fcc Rh(111) under a thin melt-quenched TaN layer (layer of 44 atoms per nm², mean of 2 samples, 100 Å² surface cell) was studied in PBEsol + Boltzmann transport (remark: the same calculation in r2SCAN missed its lab check; a learned potential made the layer), where its diffuseness 1 - p of electron scattering (share of drift momentum lost, 0 if specular) equals 0.846 and its added resistivity times thickness per surface of a thick film equals 4.42 μΩ cm nm.

Within PBEsol + Boltzmann transport, Ru-adsorbed fcc Ir(100), 1 Ru atom per simulation cell (surface unit cell of area 118 Å²) (remark: the same calculation in r2SCAN missed its lab check) is found to have a diffuseness 1 - p of electron scattering (share of drift momentum lost, 0 if specular) of 0.539, an added resistivity times thickness per surface of a thick film of 3.96 μΩ cm nm, a diffuse-scattering cross-section per defect of 32.7 Å² and a rise in resistivity times thickness over the clean surface's, scaled to one defect per nm² of 2.40 μΩ cm nm.

N-adsorbed fcc Cu(100), 1 N atom per simulation cell (surface unit cell of area 102 Å²) was studied in r2SCAN + Boltzmann transport (remark: this method missed its lab check), where its diffuseness 1 - p of electron scattering (share of drift momentum lost, 0 if specular) equals 0.605, its added resistivity times thickness per surface of a thick film equals 6.90 μΩ cm nm, its diffuse-scattering cross-section per defect equals 61.2 Å² and its rise in resistivity times thickness over the clean surface's, scaled to one defect per nm² equals 6.98 μΩ cm nm.

hcp Ru(10-10) roughened by a two-layer-high mound of about one monolayer of its own atoms (slab cut with the second layer 0.78 Å beneath the top one, 92 Å² in-plane cell) was studied in r2SCAN + Boltzmann transport (remark: this method missed its lab check), where its diffuseness 1 - p of electron scattering (share of drift momentum lost, 0 if specular) equals 0.848, its added resistivity times thickness per surface of a thick film (averaged over current directions) equals 5.74 μΩ cm nm, its added resistivity times thickness per surface of a thick film (current along [1-210]) equals 7.85 μΩ cm nm and its added resistivity times thickness per surface of a thick film (current along [0001]) equals 3.63 μΩ cm nm.

N/CoSi2(100), Si-terminated, CaF2-type substrate, one adsorbed N atom per cell (surface unit cell of area 113 Å²) was studied in r2SCAN + Boltzmann transport (remark: this method missed its lab check on pure metals; the bare face reconstructs in this cell; includes a change of the whole surface's reconstruction), where its diffuseness 1 - p of electron scattering (share of drift momentum lost, 0 if specular) equals 0.571, its added resistivity times thickness per surface of a thick film equals 9.36 μΩ cm nm, its diffuse-scattering cross-section per defect equals -7.1 Å² and its rise in resistivity times thickness over the clean surface's, scaled to one defect per nm² equals -1.15 μΩ cm nm.

Within PBEsol + Boltzmann transport, Mo(100) (bcc) + 8.2 at./nm² F (random deposition + anneal) (averaged over 2 configurations, surface cell area 159 Å²) (remark: the same calculation in r2SCAN missed its lab check; the bare face reconstructs in this cell) is found to have a diffuseness 1 - p of electron scattering (share of drift momentum lost, 0 if specular) of 0.759 and an added resistivity times thickness per surface of a thick film of 9.30 μΩ cm nm.

Within PBEsol + Boltzmann transport, bcc W(100) roughened by a two-layer-high mound of about one monolayer of its own atoms (surface unit cell of area 161 Å²) (remark: the same calculation in r2SCAN missed its lab check; the bare face reconstructs in this cell) is found to have a diffuseness 1 - p of electron scattering (share of drift momentum lost, 0 if specular) of 0.867 and an added resistivity times thickness per surface of a thick film of 15.01 μΩ cm nm.